When TiAu2 (I4/mmm) (+2.4% uniaxial strain along [100]) is calculated with PBEsol, the wavenumber of the lowest-lying optical phonon at the Brillouin zone centre (negative if imaginary) is 117.5 cm-1. When TaGe2 (P6422) (on the lattice of TaSi2) is calculated with PET-MAD-S 1.6 (machine-learned potential), the wavenumber of the lowest-lying optical phonon at the Brillouin zone centre (negative if imaginary) is 114.8 cm-1. When Ca2Au2AsSb (P3m1) is calculated with optB88-vdW, the wavenumber of the lowest-lying optical phonon at the Brillouin zone centre (negative if imaginary) is 49.38 cm-1. We ran SevenNet-0 (machine-learned potential) on monoclinic LiZrAsO5 (No. 15) and found that its wavenumber of the lowest-lying optical phonon at the Brillouin zone centre (negative if imaginary) is -144.9 cm-1. When orthorhombic ordered AlAs0.25Sb0.75 (No. 38) is calculated with PBEsol, the wavenumber of the lowest-lying optical phonon at the Brillouin zone centre (negative if imaginary) is 46.80 cm-1, the κl,avg (300 K) is 29.51 W/(m·K) and the κl,avg (300 K, no isotope scattering) is 30.01 W/(m·K). When 2H-WTe2 is calculated with r²SCAN+rVV10, the wavenumber of the lowest-lying optical phonon at the Brillouin zone centre (negative if imaginary) is 21.66 cm-1. We ran PBEsol on tetragonal YRe2Ga2C (No. 123) and found that its wavenumber of the lowest-lying optical phonon at the Brillouin zone centre (negative if imaginary) is 89.33 cm-1. We ran SevenNet-l3i5 (machine-learned potential) on Y6TeO12 (R-3) and found that its wavenumber of the lowest-lying optical phonon at the Brillouin zone centre (negative if imaginary) is 108.8 cm-1. When PtZnSi (F-43m) is calculated with PET-MAD-S 1.6 (machine-learned potential), the wavenumber of the lowest-lying optical phonon at the Brillouin zone centre (negative if imaginary) is 189.6 cm-1. When hexagonal BCl3 (No. 176) (at 2 GPa) is calculated with PBEsol+D3(BJ), the wavenumber of the lowest-lying optical phonon at the Brillouin zone centre (negative if imaginary) is 63.04 cm-1. When trigonal Hf2TaSe3Te3 (No. 156) (-1.5% biaxial strain in the (0001) plane) is calculated with r²SCAN+D3(BJ), the wavenumber of the lowest-lying optical phonon at the Brillouin zone centre (negative if imaginary) is 18.06 cm-1. We ran r2SCAN on orthorhombic ordered Sn0.4Si0.6 (No. 44) (at 1.5 GPa) and found that its wavenumber of the lowest-lying optical phonon at the Brillouin zone centre (negative if imaginary) is 41.29 cm-1.